formula & space group & functional & result \\
\hline
HgNp2I6 & P-31m & r²SCAN+rVV10 & formation energy -1.14 eV per atom \\
HgZnNiF6 & P-31c & HSE & theoretical band gap 3.62 eV \\